DFT results

CsCuZrSe3 (Cmcm)
functional: DFT-r2SCAN
ΔH_f: -1.3 eV atom⁻¹

InAg3Na12Cl16 (No. 229)
functional: r2SCAN+rVV10
ΔH_f: -1.8 eV atom⁻¹